Computed values

With r2SCAN meta-GGA, we obtain for NdCoGe2 (Cmcm) an electrons per atom (filled shells, Ge 4p) of 2.8 and a band centre from the Fermi level (filled shells, Ge 4p) of -3.14 eV.
With r2SCAN meta-GGA, we obtain for MoZn6 (Fm-3m) an electrons per atom (filled shells, Mo 4d) of 6.4, a band centre from the Fermi level (filled shells, Mo 4d) of -1.08 eV, an electrons per atom (filled shells, Zn 3d) of 10 and a band centre from the Fermi level (filled shells, Zn 3d) of -6.84 eV.